DFT results

Mo2Si3C5 (Imm2) by r2SCAN meta-GGA -> ρ_calc 4.866 g/cc, average nearest-neighbor distance 1.920 Å, unit-cell edge length a 3.174 Å, cell parameter along the b axis 15.27 Å, length of lattice vector c 4.733 Å, average nearest-neighbor distance around Mo (CN = 4) 2.060 Å
ScAlGa2O6 (R3) by DFT (PBEsol) -> ρ_calc 5.187 g/cc, average nearest-neighbor distance 1.924 Å, average nearest-neighbor distance around Al (CN = 6) 1.937 Å, average nearest-neighbor distance around Sc (CN = 6) 2.106 Å
Th2SiGeO8 (I-4m2) by r2SCAN meta-GGA -> ρ_calc 6.875 g/cc, average nearest-neighbor distance 1.809 Å, unit-cell edge length a 7.210 Å, length of lattice vector c 6.437 Å, average nearest-neighbor distance around Si (CN = 4) 1.644 Å, average nearest-neighbor distance around Ge (CN = 4) 1.749 Å
Cd3AuP6 (P-1) by DFT (PBEsol) -> ρ_calc 5.929 g/cc, average nearest-neighbor distance 2.347 Å, unit-cell edge length a 5.005 Å, cell parameter along the b axis 5.695 Å, length of lattice vector c 8.003 Å, average nearest-neighbor distance around Au (CN = 2) 2.365 Å